Computed values

With transition-state theory on optB88-vdW//r²SCAN+rVV10, we obtain for (cyclopentadienyl)tris(dimethylamido)hafnium adsorbed on a full inhibitor layer of CF3COOH (bound by CF3COOH + NH2* → C2O2F3* + NH3; 3.4 per nm²) on amorphous Si3N4 with 4.3 NH2 and 4.3 NH per 100 Å² of surface (surface cell area 1.16 nm²) (remark: not checked against measurements; one patch of a glass that a learned potential made; the slab has a lower form; with estimated vibrations) an activation energy of non-dissociative desorption at 250 °C (Arrhenius) of 0.94 eV, a 150 °C rate constant for desorption as the intact molecule, as log10(k/s⁻¹) of 7.9, a 250 °C rate constant for desorption as the intact molecule, as log10(k/s⁻¹) of 10.1 and a 350 °C rate constant for desorption as the intact molecule, as log10(k/s⁻¹) of 11.5.
Calculations on gaseous 2-C5F8 (name: octafluoro-2-pentyne) with ωB97M-V//ωB97X-D3(BJ) yield a contribution of carbon 2p atomic orbitals to the molecular orbital holding the excess electron in the relaxed anion of 71 %, a contribution of carbon 2s atomic orbitals to the molecular orbital holding the excess electron in the relaxed anion of 15 %, a proportion of the added electron's orbital lying outside the occupied shells of the free atoms at the optimized anion geometry of 10 % and an RMS radius of the excess-electron orbital in the relaxed anion of 1.7 Å.
Calculations on an In atom (bonded to 5 O and 1 H; to 6 O without the defect; 2.05 Å from the defect) at an O vacancy holding one H (charge +1; as H on metal; the missing O was bonded to 3 In and 1 Zn; nearest metals Zn at 2.1 Å, In at 2.1 Å, In at 2.6 Å, In at 3.1 Å and In at 3.2 Å) in In-Zn-O in the amorphous phase (In:Zn at. ratio 1:2) with r2SCAN (remark: such values missed their lab check, which had only other elements; a learned potential made the glass) yield a ¹¹⁵In quadrupolar coupling constant C_Q of -268 MHz and a ηQ of 0.67.
With scalar-relativistic Hartree-Fock, we obtain for a free pair of neutral antimony and mercury atoms (lowest-energy spin-unrestricted solution found) (remark: unlike r2SCAN's) a net number of unpaired spins at a separation of 2.2 Å of 3.
With r²SCAN+rVV10//rev-vdW-DF2, we obtain for C6H6* + O* → cyclo[CCHCHCHCHCH]* + OH* on the Ir(111) surface (remark: not checked against measurements) a ΔE_rxn (species adsorbed separately) of 0.76 eV.
With HSE06, we obtain for a technetium-for-gallium substitution in CuAu-type In0.5Ga0.5As (total magnetization (μB): 1 for q = +1, 0 for q = 0) (remark: such energies were too low in their lab check) a vertical emission energy for radiative capture of an electron by the defect in charge state +1 of 0.30 eV, a vertical absorption energy for exciting an electron from the defect at charge 0 to the conduction band of 0.45 eV, a vertical luminescence energy for valence-band hole capture, initial defect charge 0 of 0.18 eV and a vertical hole photoionization energy of the defect in charge state +1 of 0.33 eV.
Calculations on a Ga dangling bond (backed by three N) near the interface of Al2SiO5 on GaN(0001) (0.9 Å into the GaN from interface 1, the Ga face, (0001), of GaN against Al2SiO5, total charge 0, reaction: Ga• + H2 → Ga-H + H) with r²SCAN+rVV10 (remark: one path at one site in one model; the released atom ends up bonded, not free; not checked against measurements) yield an IS energy referenced to the separated reactants, neutral dangling bond and gas-phase H2 of 0.92 eV, a transition-state energy, ETS, with the bare neutral dangling bond and H2 in the gas phase as the energy zero of 1.53 eV and a reaction energy ΔEr with non-interacting reactants and non-interacting products of 1.47 eV.
With r²SCAN+rVV10, we obtain for polar orthorhombic (Pca21) HfO2 with Sn on 6.25% of the cation sites ((111) film at +2% biaxial strain, one quasi-random Hf30Sn2O64 cell, single domain, axis 1 the long one and 3 along the polarization as counted from fluorite) (remark: not checked against measurements) a piezoelectric strain coefficient d33,f of a clamped thin film, normal to the film plane of -1.82 pm/V.